When a (11-20)-oriented BaSrAu4 surface (P6/mmm, hexagonal) (7.1 Å slab) is calculated with DFT-HSE06, the vacuum work function is 3.17 eV. When Sc5SbSe4 (C2/m, monoclinic) is calculated with DFT-PBEsol, the D(E) averaged from about 0.4 eV below to about 0.4 eV above EF is 0.551 states/eV per atom. When HfW2TiO8 (Imm2, orthorhombic) is calculated with DFT (LDA), the D(E) averaged from about 0.4 eV below to about 0.4 eV above EF is 0.422 states/eV per atom. We ran DFT-PBEsol on Mg2AgAlSe4 (I-42m, tetragonal) (remark: doubtful) and found that its hole effective mass (harmonic mean over directions) is 0.541 m₀. When the (10-10) surface of NaICl2 (P63/mmc) (7.6 Å film) is calculated with vdW-DF3-opt2, the electron affinity χ is 4.67 eV. We ran DFT-HSE06 on a (010)-oriented InAl2B2As5 surface (Cm, monoclinic) (3.8 Å slab) and found that its calculated smallest direct gap is 2.258 eV. When O_i (q = 0) in BiVO4 (Pnna, orthorhombic) (supercell size: 48 atoms, reference: pure elements) is calculated with vdW-DF-cx (remark: doubtful: it includes the strain energy of another functional's geometry), the defect formation enthalpy ΔHf is 0.89 eV. When SrV4O10 (P-1) is calculated with B3PW91, the calculated electronic gap between occupied and empty levels is 2.253 eV and the largest local magnetic moment (spin contribution) is 0.912 μ_B. We ran DFT-r2SCAN on Rh_Zn (q = 0) (next to 4 Rh and 8 Zn) in RhCu2Zn5 (C2/m, monoclinic) (supercell size: 32 atoms, reference: pure elements) (remark: doubtful) and found that its defect formation enthalpy ΔHf is -0.25 eV. When In3P2O8 (I-43d, cubic) is calculated with MACE-MPA-0 (machine-learned potential), the ΔHf is -2.02 eV atom⁻¹. We ran MACE-MPA-0 (machine-learned potential) on Ti2Cr2Al7Ga5 (I-42m, tetragonal) and found that its Hill-averaged shear modulus GH is 68.93 GPa, its aggregate Young's modulus Y (VRH) is 172.0 GPa, its largest normal-mode wavenumber at the simulation cell's Brillouin-zone center is 321.5 cm^-1, its ΔE_mix vs. P4/mmm TiCrAl6 and P4/mmm TiCrGa6 is -19.83 meV atom⁻¹, its Hill-averaged Poisson ratio is 0.247 and its aggregate compressional wave velocity VP is 6.335 km s⁻¹. When a (100)-oriented Ti2TaNbN4 surface (I4/mmm, tetragonal) (10.8 Å slab) is calculated with HSEsol, the vacuum work function is 2.93 eV.